Crystal & Space group & System & Functional & Remark & Substitution energy E$_{sub}$ [eV] \\
\hline
4Hb-TaS$_2$ & - & Te at the S position (site 1 of 2), substituted fraction x = 1/24 & r2SCAN+D3(BJ) & - & 1.46 \\
monoclinic HfTi$_2$Ni$_2$Si$_3$ & Pm, #6 & Cu at the Ni position (5-fold site), substituted fraction x = 1/8 & LDA & doubtful: it includes the strain energy of another functional's geometry & 0.97 \\
rhombohedral Pt$_3$Pd$_5$ & R$\bar{3}$m, #166 & Au at the Pd position (site 3 of 3), substituted fraction x = 1/20 & GGA-PBEsol & - & 0.05 \\
monoclinic TlInTiF$_6$ & Cm, #8 & S at the F position (site 3 of 4), substituted fraction x = 1/24 & r²SCAN & - & 4.19 \\
L10 NiFe & - & Ta at the Fe position, substituted fraction x = 1/16 & r2SCAN+rVV10 & - & 0.08 \\
trigonal Nb$_2$C & P$\bar{3}$m1, #164 & Y at the Nb position, substituted fraction x = 1/18 & vdW-DF-cx & doubtful: it includes the strain energy of another functional's geometry & 1.41 \\
MgSiO3 post-perovskite & Cmcm & Se substituting for Mg, 1 in 6 & r2SCAN+rVV10 & - & 9.22 \\
orthorhombic Ca$_2$Ni$_4$InSb$_3$ & C222, #21 & Sr at the Ca position, substituted fraction x = 1/6 & r2SCAN+SOC & doubtful: it includes the strain energy of another functional's geometry & -0.06 \\